DFT results

| crystal | symmetry | system | method | result | lab value |
|---|---|---|---|---|---|
| 2H-SnS$_2$ | P-3m1 | (0001) biaxial strain, ε = -0.8% | DFT (LDA) | calculated energy band gap 1.09 eV | SnS2 (P-3m1): band gap 2.1 eV (n-type) |
| SiGe | P-3m1 | (0001) biaxial strain, ε = +3% | PET-OMat-S (machine-learned potential) | strain energy 21.00 meV per atom; average in-plane stress (σ$_{xx}$ + σ$_{yy}$)/2 (tensile > 0) 4.790 GPa | - |